Simulation summary

formula & system & theory & remark & maximum total electron-impact ionization cross section [Å²] & electron ionization (EI) cross-section peak energy [eV] \\
\hline
gaseous TiCl2(NMe2) & name: dichloro(dimethylamido)titanium & binary-encounter-Bethe (BEB) theory on Hartree-Fock orbitals with an ωB97M-V threshold & not checked against measurements; its ionization threshold is unsure; Hartree-Fock's electronic state may differ from DFT's & 16.6 & 75 \\
gaseous GaH3(OMe2) & name: (dimethyl ether)trihydridogallium & binary-encounter-Bethe (BEB) theory on Hartree-Fock orbitals with an ωB97M-V threshold & not checked against measurements & 11.3 & 77 \\
gaseous Hf(NH2) & name: amidohafnium & binary-encounter-Bethe (BEB) theory on Hartree-Fock orbitals with an ωB97M-V threshold & not checked against measurements; its ionization threshold is unsure; Hartree-Fock's electronic state may differ from DFT's & 9.12 & 52 \\
gaseous RuS & name: ruthenium monosulfide & binary-encounter-Bethe (BEB) theory on Hartree-Fock orbitals with an ωB97M-V threshold & not checked against measurements; Hartree-Fock's electronic state may differ from DFT's & 10.1 & 60 \\